Simulation summary

crystal & symmetry & case & functional & remark & result \\
\hline
SrCd4La & F-43m & - & AM05 & - & density of states within about 0.2 eV of the Fermi level 0.544 states/eV per atom \\
monoclinic HfPtTe$_4$ & P2/m & - & rev-vdW-DF2 & - & density of states within about 0.2 eV of the Fermi level 0.351 states/eV per atom \\
NiCoPtAl3 & P4mm & on the lattice of RhCoPtAl3 & PBE & - & density of states within about 0.2 eV of the Fermi level 0.502 states/eV per atom; spin polarisation near the Fermi level -8.66 %; largest spin moment on one atom 0.608 μB \\
trigonal TaMoS$_2$Se$_2$ & P3m1 & sheared by +2.25% between the [1$\bar{1}$00] and [11$\bar{2}$0] axes & rev-vdW-DF2 & - & density of states within about 0.2 eV of the Fermi level 0.432 states/eV per atom; energy relative to the unstrained cell 2.119 meV/atom; shear stress 1.460 GPa \\
GaP & I-4m2 & - & LDA & - & density of states within about 0.2 eV of the Fermi level 0.339 states/eV per atom; mean Fermi velocity 11.79 10⁵ m/s \\
orthorhombic La$_3$Sc & Imm2 & - & PBEsol & doubtful: the average over energy may be far from the value at the Fermi level itself, and can even change the other way & density of states within about 0.2 eV of the Fermi level 1.718 states/eV per atom \\
orthorhombic FeCoB$_2$ & Pmn2$_1$ & under biaxial strain of +1.5% in the (010) plane & LAK & - & density of states within about 0.2 eV of the Fermi level 0.548 states/eV per atom; spin polarisation near the Fermi level -36.82 %; largest spin moment on one atom 2.275 μB \\
NbMoRu6 & P4/mmm & +3% biaxial strain in the (001) plane & r2SCAN & - & density of states within about 0.2 eV of the Fermi level 1.018 states/eV per atom; energy relative to the unstrained cell 29.59 meV/atom; mean in-plane stress, positive in tension 10.51 GPa \\